Simulation summary

compound, theory, length of the breaking Al-Cl bond in the transition state [Å], magnitude of the imaginary frequency at the transition state in the rigid-slab approximation [cm^-1], transition-state net Bader charge of the adsorbate [e], ΔZPE‡ (forward) [eV]
AlHCl(ads) → AlH(ads) + Cl(ads) on Al-terminated RuAl(100), rev-vdW-DF2, 3.50, 50, -1.28, -0.03